Simulation summary

r2SCAN+rVV10 run on AcK2RbI6 [R3, #146] finished: formation energy = -1.71 eV/atom
r²SCAN run on Zr2UScN4 [P2/m, #10] finished: formation energy = -1.91 eV/atom
r²SCAN run on Zr2PtGe [P21/m] finished: formation energy = -1.01 eV/atom
r²SCAN run on Mg6ZnAl2 [P-62m] finished: formation energy = -0.02 eV/atom
r²SCAN run on AuPd2Fe [P4/mmm, #123] finished: formation energy = -0.14 eV/atom
r²SCAN run on Al2Mn3B2 [Cmmm, #65] finished: formation energy = -0.35 eV/atom
r²SCAN run on Mn2RuIr9 [P4/mmm] finished: formation energy = -0.18 eV/atom
r2SCAN+rVV10 run on Bi2YCs3 [Ibam, #72] finished: formation energy = -0.73 eV/atom
r²SCAN run on Al4AuPdSr2 [Amm2, #38] finished: formation energy = -0.62 eV/atom
r2SCAN+U run on La5FeRe3O16 [P-1] finished: formation energy = -2.89 eV/atom
r²SCAN run on PtBa5 [Pmma, #51] finished: formation energy = -0.31 eV/atom
r²SCAN run on AlZnMg2 [Pmmm, #47] finished: formation energy = -0.01 eV/atom
r²SCAN run on Au2Ag5Ge [Pbam, #55] finished: formation energy = 0.02 eV/atom
r²SCAN run on Al3Au7 [P63mc, #186] finished: formation energy = -0.28 eV/atom
r²SCAN run on Cu3Na2O4 [C2/m, #12] finished: formation energy = -1.03 eV/atom
r²SCAN run on Sc4FeCl5 [P42/nnm, #134] finished: formation energy = -1.75 eV/atom